Simulation summary

InGa3AlP5 (Imm2)
functional: TASK
calculated minimum vertical band gap: 2.231 eV

CuGa2Te4 (P-42m, tetragonal)
functional: PET-OMat-S (machine-learned potential)
lowest ω_opt(Γ) (< 0 if imaginary): 53.47 cm-1